r2SCAN-D4//ωB97X-D3(BJ) run on gaseous FeCl2(CO)3⁻, doublet, anion of: tricarbonyldichloroiron finished: electronic energy difference E(quartet) − E(doublet) = 1.11 eV
PBEsol ΔSCF on HSE06 geometries run on SiO2 on 4H-SiC(11-20), O atom (bonded to 1 C at 1.20 Å; bonded to the added C; 1.8 Å into the amorphous SiO2 from the interface) at interstitial C (charge 0; 0.8 Å into the amorphous SiO2 from the interface) in a stack (remark: atoms' shifts narrowly missed their lab check; one small model of the interface; atoms move off their sites) finished: oxygen 1s binding energy minus its average over the interior of the amorphous SiO2 lacking the defect = -1.69 eV, ΔE_init(O 1s) relative to the mean binding energy inside defect-free a-SiO2 = -0.31 eV, screening contribution to the O 1s binding-energy shift with respect to the average inside the a-SiO2 without the defect = -1.38 eV
PBEsol + Boltzmann transport with a constant mean free path run on La7Rh3 (P63mc), DFT-r2SCAN optimised crystal structure (remark: the same calculation in r2SCAN missed its lab check) finished: ordinary RH (B ∥ a, B → 0, 295 K) = 1.77 ×10⁻¹⁰ m³/C, ordinary Hall coefficient R0 in the low-field limit (T = 295 K, H ∥ c, negative for electrons) = 9.84 ×10⁻¹⁰ m³/C, directionally averaged low-field Hall coefficient R0 at T = 295 K = 4.46 ×10⁻¹⁰ m³/C
ωB97M-V/C-PCM//B3LYP-D4 run on aqueous cleavage of the Si-N bond of Si(SiH3)(NH2)2-NHSiH3 (a cluster model of silicon-rich nitride) by acid hydrolysis with H3O⁺, microsolvated by 3 extra waters, 1 mol/L etchant, associative route (remark: this method missed its lab check; in ωB97M-V/SMD it lies below a neighboring minimum, so is no barrier from that side) finished: relative Gibbs energy of TS2 (hydrogen transfer, 25 °C, separated reactants as zero) = -5.5 kJ/mol, free energy of the H-transfer transition state TS3 relative to the isolated reactants at 25 °C = 4.1 kJ/mol
ωB97M-V/C-PCM//B3LYP-D4 with no outer waters run on aqueous half-reaction [MoO2F2(H2O)2] + H⁺ + e⁻ ⇌ [MoOF2(OH)(H2O)2] (remark: the same calculation in ωB97M-V/SMD missed its lab check; a structure keeps a stray imaginary mode) finished: standard reduction potential E° versus the standard hydrogen electrode = 0.18 V
r2SCAN+rVV10 run on TiI4 adsorbed on β-Si3N4(0001) with 6.0 NH2 and 6.0 NH per nm², coverage 0.67 per nm², intact (remark: a bond of the surface opens) finished: shortest interfacial Ti-N bond, adsorbate Ti to substrate N = 1.92 Å, minimum H-bond length, surface N-H···I (H···acceptor distance) = 2.66 Å, maximum change in I–Ti bond length upon adsorption = 0.221 Å
transition-state theory on ωB97M-V//PBE0-D3(BJ) run on gas-phase reaction Se(OEt)2 + H2O → Se(OH)(OEt) + EtOH (remark: not checked against measurements; the barrier from the reactants' complex may be much higher) finished: log10 of the pseudo-first-order rate coefficient (s⁻¹) at 200 °C under 100 Pa of the co-reactant = -11.4, log10 of the pseudo-first-order rate coefficient (s⁻¹) at 300 °C under 100 Pa of the co-reactant = -9.0, log10 of the pseudo-first-order rate coefficient (s⁻¹) at 400 °C under 100 Pa of the co-reactant = -7.3
ωB97M-V//ωB97X-D3(BJ) run on gas-phase dissociation HNsBu2⁺ → NsBu2 + H⁺, parent molecule: di-sec-butylamine (remark: not checked against measurements) finished: ΔE_diss(0 K) = 9.75 eV
r2SCAN ΔSCF run on rutile tin dioxide (P42/mnm), point defect V_{O}, charge +2, atom: O with 3 Sn at 2.02 to 2.21 Å, 2.5 Å from the defect (remark: such values missed their lab check) finished: O 1s core-electron binding energy shift (ΔCEBE) relative to the pristine lattice = 1.26 eV, initial-state term of ΔEB(O 1s) (defective minus perfect crystal) = 1.44 eV, final-state contribution to the O 1s core-level shift relative to the perfect crystal = -0.18 eV
r2SCAN ΔSCF run on amorphous Ga-Zn oxide (Ga:Zn = 1:5), random atom, defect-free (remark: not checked against measurements; a learned potential made the glass) finished: mean shift in Ga 2p core-electron binding energy (ΔCEBE) across 4 sites, measured from the gallium average in the defect-free film = -0.08 eV, lowest Ga 2p core-level shift among 4 sites, relative to the mean Ga 2p binding energy of the defect-free film = -0.29 eV, Ga 2p binding energy minus its mean over Ga atoms in the defect-free film, highest of 4 sites = 0.09 eV, intersite spread in the chemical shift of the Ga 2p photoelectron binding energy (1σ, 4 sites) = 0.19 eV, mean shift in O 1s core-electron binding energy (ΔCEBE) across 16 sites, measured from the oxygen average in the defect-free film = 0.13 eV, lowest O 1s core-level shift among 16 sites, relative to the mean O 1s binding energy of the defect-free film = -0.27 eV
DFT-HSE06 run on 3C-silicon carbide, O_{C}-B_{Si} associate, lowest-energy configuration for each charge state (remark: not checked against measurements) finished: lowest principal elastic dipole moment at charge +1 and EF = Ev (positive sign: defect expands the lattice) = -16.1 eV, P2 (principal elastic dipole components ordered P1 ≤ P2 ≤ P3, positive = expansive), q = +1, EF = E_VBM = -16.1 eV, highest elastic dipole principal value for the defect with charge +1, Fermi level at the top of the valence band (expansion positive) = 3.4 eV
rev-vdW-DF2 run on loss of one H atom from adsorbed CHCC to the surface, forming CCC* and H*, on Si-terminated NbSi2(10-12) (remark: this method missed its lab check; the surface itself rearranges) finished: ETS − EIS, with the adsorbed reactant as initial state = 1.14 eV
B2GP-PLYP-D3(BJ)//ωB97X-D3(BJ) run on gas-phase dissociative ionization e⁻ + ZrF(NMe2) → Zr(NMe2) + F⁺ + 2 e⁻ (remark: not checked against measurements; a ground state's spin is unsure) finished: 0 K thermochemical threshold energy = 24.04 eV
RPBE on rescaled rev-vdW-DF2 geometries run on one B atom filling a single Ta vacancy 1.3 Å beneath the Al-terminated (110) facet of Al3Ta, B moves off-site on relaxation (remark: the same calculation in rev-vdW-DF2 missed its lab check on pure metals) finished: substitutional impurity formation energy (μ_B set by gaseous BH3 minus 3/2 H2, μ_Ta by bulk solid Ta) = 2.33 eV, seg. energy (ref. like site at depth 4.0 Å, negative favors this site) = 0.03 eV
PBEsol (partly with r2SCAN force constants) + T-matrix and Boltzmann transport run on bixbyite In2O3 (Ia-3), Er on In's site, C2-symmetric In site, neutral, 1e20 defects/cm³ (remark: the same calculation in r2SCAN missed its lab check) finished: lattice thermal conductivity (T = 300 K, boundary mean free path Λb = 20 nm) = 3.52 W/mK, lattice thermal conductivity (T = 300 K, boundary mean free path Λb = 100 nm) = 5.84 W/mK, lattice thermal conductivity (T = 300 K, boundary mean free path Λb = 1000 nm) = 9.78 W/mK
DFT (LDA) run on wurtzite AlN with Lu on 8.33% of the cation sites, (0001) film at 0% biaxial strain, one quasi-random Al44Lu4N48 cell, lowest unconstrained path found for polarization reversal in 48 formula units (remark: not checked against measurements) finished: energy barrier for polarization reversal = 79.9 meV per formula unit
DFT (LDA) run on Ruddlesden-Popper form of Sr3Ti2O7, (001) film at +3% biaxial strain, space group Cmc21, the ideal Ruddlesden-Popper cell's axes a ≤ b (remark: the same calculation in r2SCAN+rVV10 missed its lab check; the cell is polar, so this may be a frozen ferroelectric's response; r2SCAN+rVV10 missed a lab check of how strain shifts anatase's soft mode) finished: polar soft-mode frequency ωSM along a = 139 cm-1, soft TO mode frequency for E ∥ b = 139 cm-1, soft-mode wavenumber along c = 199 cm-1, ratio of the soft-mode dielectric strength to the ionic permittivity along a = 0.22, fraction of the b-axis ionic permittivity due to the soft mode = 0.22, fraction of the c-axis ionic permittivity due to the soft mode = 0.25
ωB97M-V//ωB97X-D3(BJ) run on the gas-phase dissociation TiCp(NH2)2⁻ → TiCp(NH2) + NH2⁻ (remark: not checked against measurements) finished: ΔE_diss(0 K) = 3.19 eV
HSE06 (partly with r2SCAN force constants) + T-matrix and Boltzmann transport run on wurtzite aluminum nitride, point defect H_{N}, q = +2, defect density 1×10²⁰ cm⁻³, without phonon-carrier scattering (remark: the same calculation in r2SCAN missed its lab check on dopants that give free carriers; the defect's scattering is probably a little low) finished: ⟨τph-def⁻¹⟩ at 2 THz (IFC perturbation only) = 0.50 ns⁻¹, ⟨τph-def⁻¹⟩ at 3 THz (IFC perturbation only) = 3.9 ns⁻¹, ⟨τph-def⁻¹⟩ at 4 THz (IFC perturbation only) = 110 ns⁻¹, ⟨τph-def⁻¹⟩ at 6 THz (IFC perturbation only) = 120 ns⁻¹, ⟨τph-def⁻¹⟩ at 8 THz (IFC perturbation only) = 120 ns⁻¹, ⟨τph-def⁻¹⟩ at 12 THz (IFC perturbation only) = 110 ns⁻¹
TASK on r2SCAN geometries run on heavily doped GaAs (F-43m) with 3.12% substitution of As by S ([S] = 6.9×10²⁰ cm⁻³), neutral dopants in a periodic supercell, undoped r2SCAN lattice parameters, without SOC (remark: not checked against measurements) finished: conduction band energy at the L point with respect to the CBM in the pristine host = 0.337 eV, shift of the L-point conduction band valley relative to EC after doping = 0.107 eV
scalar-relativistic PBE0 run on an isolated pair of neutral Mg and As atoms, lowest electronic state found, relative to the separate atoms (remark: not checked against measurements) finished: interaction energy ΔE_int at 1.8 Å = 2.860 eV, interaction energy ΔE_int at 2 Å = 0.707 eV, interaction energy ΔE_int at 2.2 Å = -0.162 eV, interaction energy ΔE_int at 2.4 Å = -0.581 eV
r2SCAN+rVV10//rev-vdW-DF2 run on loss of one F atom from adsorbed AlH(CH3)2F to the surface, forming AlH(CH3)2* and F*, on Al-terminated RuAl(100) (remark: this method puts whole depositions too far uphill) finished: energy change of the surface reaction, each species adsorbed on its own = 0.42 eV
HSE06 (relaxed in HSE06) run on F on O's site in amorphous InGaZnO4 of low density (5.53 g/cm³), at an O site originally bonded to Ga at 1.90 Å, Zn at 2.02 Å, In at 2.11 Å, Zn at 2.12 Å (remark: a learned potential made the glass; not checked against measurements; one site in one model) finished: energy of reaction of ½F2 with the oxygen vacancy of charge 0 to give a filled site of charge +1 (Fermi level at the bottom of the conduction band, negative if energetically favourable) = -4.15 eV, energy of reaction of ½F2 with the oxygen vacancy of charge +2 to give a filled site of charge +1 (Fermi level at the bottom of the conduction band, negative if energetically favourable) = -4.13 eV
LAK on r2SCAN geometries run on non-crystalline Ga-Zn oxide of metal composition Ga:Zn = 2:1, O atom (bonded to 2 Ga and 1 Zn at 1.84 to 1.95 Å), quenched sample no. 2, free of defects (remark: such values missed their lab check; a learned potential made the glass) finished: oxygen-17 quadrupolar coupling C_Q = 4.20 MHz